Simulation summary

compound & space group & system & method & remark & minimum anti-site pair energy [eV] \\
\hline
HgAg$_2$SiSe$_4$ & Pc, no. 7 & elements: metals & r²SCAN+rVV10 & - & 0.05 \\
Ru$_3$Mo & P6$_3$/mmc, no. 194 & - & r2SCAN & - & 0.32 \\
BaAlAsO & Cmcm & elements: metals & r2SCAN & - & 3.45 \\
Al$_2$SrC$_2$ & P$\bar{3}$m1, no. 164 & elements: metals & r2SCAN & - & 5.75 \\
Mn5Ga & Cmmm & - & r2SCAN & - & 0.47 \\
FeTiSb & P6$_3$mc, no. 186 & - & r2SCAN & another defect is cheaper & 1.60 \\
Rb3Sc3Te2Se4 & P-3m1 & elements: metals & r²SCAN+rVV10 & - & 3.45 \\
HfAgCsSe$_3$ & Cmcm, no. 63 & elements: metals & r²SCAN+rVV10 & - & 0.63 \\
NiZrSi & Pnma, no. 62 & elements: metals & r2SCAN & - & 2.34 \\
HfAgCsTe$_3$ & Cmcm, no. 63 & elements: metals & r2SCAN & - & 0.68 \\
HfNi7 & Fm-3m & elements: metals & r2SCAN & - & -1.27 \\
NbRbSe$_2$ & P6$_3$/mmc, no. 194 & elements: metals & r²SCAN+rVV10 & - & 7.14 \\
ZrZn$_2$K$_2$S$_5$ & C2/m, no. 12 & elements: metals & r2SCAN & - & 1.17 \\
Cd4Te3Se & I-42m & elements: metals & r2SCAN & - & 3.79 \\
In$_4$B$_9$N$_{13}$ & P$\bar{6}$m2, no. 187 & elements: metals & r2SCAN & - & 4.62 \\
Hf$_2$N$_2$Po & Immm, no. 71 & elements: metals & r2SCAN & - & 8.94 \\
AlMnPt$_2$ & I4/mmm, no. 139 & elements: metals & r2SCAN & - & 0.10 \\
Rh$_3$W & P6$_3$/mmc, no. 194 & elements: metals & r2SCAN & - & 1.32 \\
Ir$_2$Mo & Cmcm, no. 63 & elements: metals & r2SCAN & - & 0.17 \\
AlTbSi$_2$ & P$\bar{3}$m1, no. 164 & - & r2SCAN & - & 1.03 \\
CsCl-type PdY & - & elements: metals & r2SCAN & - & 2.58 \\
Cu$_7$La$_6$Sb$_8$ & R3, no. 146 & elements: metals & r2SCAN & - & 1.58 \\
ZrInCuSe$_3$ & Cmcm, no. 63 & elements: metals & r²SCAN+rVV10 & - & 2.05 \\
AgThCsPo$_3$ & Cmmm, no. 65 & - & r²SCAN+rVV10 & - & 1.97 \\